Formula, Space group, Functional, Electron-phonon resistivity at 300 K [micro-ohm cm]
tetragonal Ni₂AuIn, "P4/mmm, #123", DFT (PBEsol), 11.0